Within rVV10, a GaNaAs(001) slab (C2/m, #12) (7.1 Å film) is found to have an E_vac − E_CBM of 2.9 eV.
a Zn2CdSTe2(100) slab (I-4m2, #119) (8.4 Å film) was studied in DFT-PBEsol, where its E_vac − E_CBM equals 4.0 eV.
Within HSEsol, a sheet of SnFBr (P21/m) (2 layers) is found to have an E_vac − E_CBM of 1.9 eV.
Within DFT-PBEsol, the (110) surface of PbSe2 (Pa-3) (10.1 Å film) is found to have an E_vac − E_CBM of 3.4 eV.
Within DFT-HSE06, a CoAsO4(110) slab (Imma, #74) (4.0 Å film) is found to have an E_vac − E_CBM of 5.2 eV.
an InHgPSe(11-20) slab (R3m, #160) (10.5 Å film) was studied in DFT-HSE06, where its E_vac − E_CBM equals 4.3 eV.
Within DFT-r2SCAN, a PtSrTeO6(11-20) slab (P312, #149) (10.5 Å film) is found to have an E_vac − E_CBM of 5.1 eV.
Within DFT-r2SCAN, a ZnRbP(11-20) slab (P-6m2, #187) (6.1 Å film) is found to have an E_vac − E_CBM of 2.3 eV.
Within DFT-r2SCAN, a ZnAcPO(100) slab (P4/nmm, #129) (14.3 Å film) is found to have an E_vac − E_CBM of 2.6 eV.
The (110) surface of MgCdSSe (P4/mmm) (10.9 Å film) was studied in HISS (remark: doubtful: this k-mesh is coarse for a metal), where its E_vac − E_CBM equals 4.4 eV.
Within DFT-r2SCAN, a Cr2O3(010) slab (Immm, #71) (3.9 Å film) (remark: not the ground state) is found to have an E_vac − E_CBM of 3.6 eV. Measurements on Cr2O3 (R-3c) find an electron affinity of 3.93 eV.
A 2D slab of GaRhSe3 (P21/m, #11) (1 layer) was studied in TASK, where its E_vac − E_CBM equals 4.5 eV.
A 2D slab of MoZnF6 (C2/m, #12) (1 layer) was studied in r2SCAN+rVV10, where its E_vac − E_CBM equals 6.0 eV.
a ZnHg2CdS4(100) slab (I-42m, #121) (8.6 Å film) was studied in DFT-r2SCAN, where its E_vac − E_CBM equals 5.2 eV.
Within DFT (LDA), a Ga4InP2Sb3(11-20) slab (R3m, #160) (6.3 Å film) is found to have an E_vac − E_CBM of 4.8 eV.
a HgNa2F4(001) slab (C2/m, #12) (5.1 Å film) was studied in DFT-r2SCAN, where its E_vac − E_CBM equals 3.7 eV.
a rutile TiO2(001) slab (7.4 Å film) was studied in DFT (LDA), where its E_vac − E_CBM equals 4.2 eV. Experimentally, TiO2 (rutile, P42/mnm) has an electron affinity of 3.9 eV (approximate).
Within DFT-r2SCAN, an ordered In0.75Ga0.25P(100) slab (I-42m, #121) (8.7 Å film) is found to have an E_vac − E_CBM of 4.2 eV.
a ZrNH(110) slab (F-43m, #216) (7.0 Å film) was studied in r2SCAN+SOC, where its E_vac − E_CBM equals 2.5 eV.
an YLi2O6I(11-20) slab (R-3, #148) (10.3 Å film) was studied in SG4, where its E_vac − E_CBM equals 4.9 eV.
Within HSE12, a Zn2OS(110) slab (I-42d, #122) (8.7 Å film) is found to have an E_vac − E_CBM of 3.6 eV.
Within DFT-PBEsol, the (11-20) surface of Ge3Si2C (P3m1) (9.3 Å film) is found to have an E_vac − E_CBM of 4.5 eV.
The (010) surface of YAsSe (Pnma) (7.7 Å film) was studied in vdW-DF, where its E_vac − E_CBM equals 4.6 eV.
A neutral Se vacancy in a sheet of Bi2S2Se (35-atom cell) was studied in DFT-PBEsol, where its E_vac − E_CBM equals 4.9 eV.
Within HISS, the neutral V_O defect (next to 3 Pt) in a sheet of Pt3MnO8 (36-atom cell) (remark: not the ground state) is found to have an E_vac − E_CBM of 5.9 eV.
Within DFT-HSE06, a ScRbO2(110) slab (I-42d, #122) (10.5 Å film) is found to have an E_vac − E_CBM of 1.2 eV.
Within DFT-HSE06, a sheet of Mo2STe3 (Pmn21) (1 layer) (remark: doubtful) is found to have an E_vac − E_CBM of 3.5 eV.
Within DFT-r2SCAN, an ordered Si0.5Ge0.25Sn0.25(010) slab (Fmm2, #42) (19.4 Å film, hydrogen-capped) is found to have an E_vac − E_CBM of 3.9 eV.
a ZnCd2S2Te(11-20) slab (P3m1, #156) (10.4 Å film) was studied in HSE03+SOC, where its E_vac − E_CBM equals 3.9 eV.
a SnPb4Se2Te3(010) slab (Imm2, #44) (12.6 Å film) was studied in DFT-PBEsol, where its E_vac − E_CBM equals 3.7 eV.
Within vdW-DF3-opt2, a ZrZn2F8(001) slab (C2/m, #12) (8.5 Å film) is found to have an E_vac − E_CBM of 3.8 eV.
Within DFT-r2SCAN, an AgScTe2(001) slab (P-421m, #113) (13.7 Å film) is found to have an E_vac − E_CBM of 4.2 eV.